According to r2SCAN+U, ZnVO(SeO3)2 [P21/c, no. 14] has an electron m* (∥ c) of 1.1 mₑ and an effective mass of electrons normal to the (100) plane of 6.9 mₑ.

According to r2SCAN+rVV10, PaAsS4 [C2, no. 5] has an electron m* (∥ c) of 2.1 mₑ and an electron m* (∥ b) of 3.3 mₑ.

According to r2SCAN+U, BiNiPaO6 [P312, no. 149] has a mn* parallel to the (001) plane of 3.7 mₑ and an electron m* (∥ c) of 1.1 mₑ.

According to r2SCAN+rVV10, AsSCl [P21/c, no. 14] has a conduction-band effective mass 10° off the bc-plane normal of 0.66 mₑ, an electron m* (∥ b) of 0.83 mₑ and an electron effective mass me* at 10° from c of 1.4 mₑ.

According to r2SCAN, NdClF2 [Cmcm, no. 63] has an electron effective mass along a of 0.67 mₑ, an electron m* (∥ b) of 0.84 mₑ and an electron m* (∥ c) of 1.9 mₑ.

At the r2SCAN+rVV10 level, NaLiSnBr4 [Imma] shows an electron m* (∥ b) of 0.32 mₑ, an electron effective mass along a of 0.84 mₑ and an electron m* (∥ c) of 0.99 mₑ.

According to r2SCAN, CuPaBO5 [C2/c] has a conduction-band effective mass at 16° from the normal to the (001) plane of 6.2 mₑ, an electron m* (∥ b) of 9.5 mₑ and an electron m* at 16° relative to the a axis of 11 mₑ.

According to r2SCAN+rVV10, La3SbS6 [Cmc21, no. 36] has an electron m* (∥ b) of 0.94 mₑ, an electron effective mass along a of 1.2 mₑ and an electron m* (∥ c) of 2.2 mₑ.